DFT results

Crystal; Symmetry; Method; Mean Ru–neighbor distance (6 nearest neighbors) [Å]
TiRuNb₂O₈; C222, No. 21; PBEsol; 2.074